Simulation summary

Q: What does PBE give for a free-standing 2D crystal of Cl8MgMnZn2?
A: The mean distance to the nearest neighbour is 2.502 Å, the height between the outermost atoms is 2.762 Å, the lattice constant a is 7.285 Å, the lattice constant b is 12.63 Å, the mean distance from Mn to its 6 nearest neighbours is 2.538 Å and the mean distance from Mg to its 6 nearest neighbours is 2.523 Å.

Q: What does r2SCAN give for ordered MoSe0.5Te1.5 (#25) (remark: doubtful: it includes the strain energy of another functional's geometry)?
A: The formation energy is -0.4 eV/atom.

Task: estimate the rVV10 result for a (010)-oriented surface of Si4TiV (#38) (thickness t = 8.6 Å) (remark: doubtful: it includes the strain energy of another functional's geometry).
Answer: surface energy 1.8 J/m2

Q: What does SevenNet-0 (machine-learned potential) give for a neutral vacancy on the O sublattice (VO) (site 2 of 4) in LuO7ScSi2 (#5) (33-atom supercell, elemental reference states)?
A: The formation energy is 6.6 eV.

Task: estimate the r2SCAN result for fcc actinium (remark: doubtful).
Answer: mean Fermi velocity 3.640 10⁵ m/s

Task: estimate the PBE result for Cd2Zn2SSe3 (Pm).
Answer: electron effective mass 0.08 m_e

Q: What does PBE give for Ge incorporated on the Al sublattice (GeAl) (site 2 of 4) in Al4GaN6Y (#8) (1 in every 8 substituted)?
A: The substitution energy is 4.0 eV.

Task: estimate the PBE result for a (11-20)-oriented surface of AlGaO3 (#148) (thickness t = 9.9 Å).
Answer: surface energy 1.6 J/m2